* KAu₂ (space group Imma): r2SCAN (remark: without LO-TO splitting) highest optical phonon frequency at Γ 143 cm-1
* Sr2Nb2O7 (space group C2/m), on the lattice of Ca2Nb2O7: CAM-B3LYP computed minimum direct band gap 9.030 eV [measured: unstrained Sr2Nb2O7 (layered perovskite, Cmc21): band gap 4.0 eV]